{"formula": "bare W(110)", "case": "Si atom (in F3Si; bonded to 3 F, and to W of the surface) of reacted SiF4 (split into F3Si (on W) and F (on W)), coverage 0.88 per nm²", "xc": "r2SCAN on r2SCAN+rVV10 geometries", "remark": "other products may be lower", "Bader charge of Si (ground state) [e]": 2.00, "Bader charge of Si (with the core hole, counting its charge) [e]": 1.86, "adsorbate's gain of Bader electrons with the core hole (which overstates the charge transfer)": 0.92}
{"formula": "amorphous SiO2 after drying, with 1.4 free OH/nm² and exposed, strained Si centers", "case": "surface Si atom (bonded to 3 O, and to N of the adsorbate; 0.9 Å below the adsorbate-free surface's top heavy atom) beside reacted Zr(NEtMe)4 (split into C9H24N3Zr (on O and Si) and C3H8N (on Si)), coverage 0.69 per nm²", "xc": "r2SCAN on r2SCAN+rVV10 geometries", "remark": "one small patch, and a learned potential made the glass; the surface is metastable, as it has a lower form; other products may be lower", "Bader charge of Si (ground state) [e]": 3.17, "Bader charge of Si (with the core hole, counting its charge) [e]": 3.33}
{"formula": "pristine Si0.5Ge0.5(100) with buckled dimers in a p(2×2) arrangement", "case": "surface Si atom (bonded to Si and 2 Ge; 0.9 Å below the surface's top heavy atom; one of 2 alike)", "xc": "r2SCAN on r2SCAN+rVV10 geometries", "remark": "one random arrangement of the alloy; less sure, as electrons probably drifted into a level that the hole pulls down", "Bader charge of Si (with the core hole, counting its charge) [e]": -0.73}
{"formula": "4H-SiC", "sg": "P63mc", "case": "O on C's site next to P on C's site, 4H polytype, charge +1, on the C site with 4 Si at 1.89 Å, atom: Si with 2 C at 1.86 to 1.87 Å, 1 P at 2.24 Å, 1 O at 2.35 Å and 1 Si at 2.51 Å, 2.2 Å from the defect", "xc": "r2SCAN", "Bader charge of Si (ground state) [e]": 1.87, "change in the Bader charge of Si (from the perfect crystal) [e]": -0.86}
{"formula": "gaseous dichlorodimethylsilane (SiMe2Cl2)", "case": "Si atom (bonded to 2 C and 2 Cl), isolated molecule", "xc": "r2SCAN on r2SCAN+rVV10 geometries", "Bader charge of Si (ground state) [e]": 2.83, "Bader charge of Si (with the core hole, counting its charge) [e]": 2.00}
{"formula": "clean CoSi2(111) surface with Si–Co–Si trilayer termination", "case": "surface Si atom (bonded to 3 Co and 3 Si, and to F of the adsorbate; 0.1 Å above the adsorbate-free surface's top heavy atom) beside reacted hexafluorobutadiene (split into C4F5 (on Co and Si) and F (on Si)), coverage 0.91 per nm²", "xc": "r2SCAN on r2SCAN+rVV10 geometries", "remark": "other products may be lower", "Bader charge of Si (ground state) [e]": 1.24, "Bader charge of Si (with the core hole, counting its charge) [e]": 0.47}
{"formula": "clean (-111)-oriented monoclinic ZrO2 surface", "case": "Si atom (in Cl4Si2; bonded to 2 Cl and Si, and to O of the surface; one of 2 alike) of reacted Si2Cl6 (split into Cl4Si2 (on O and Zr) and 2 × Cl (on Zr)), coverage 0.75 per nm²", "xc": "r2SCAN on r2SCAN+rVV10 geometries", "remark": "other products may be lower", "Bader charge of Si (ground state) [e]": 2.47, "Bader charge of Si (with the core hole, counting its charge) [e]": 1.69, "adsorbate's gain of Bader electrons with the core hole (which overstates the charge transfer)": 0.31, "range of the initial-state Si 2p3/2 shifts over the like atoms (highest less lowest) [eV]": 0.28}
{"formula": "β-Si3N4", "sg": "P63/m, hexagonal", "case": "nitrogen antisite on the silicon site (N_Si), charge -1, atom: Si with 4 N at 1.63 to 1.78 Å, 2.9 Å from the defect", "xc": "r2SCAN", "Bader charge of Si (ground state) [e]": 3.07, "change in the Bader charge of Si (from the perfect crystal) [e]": -0.01}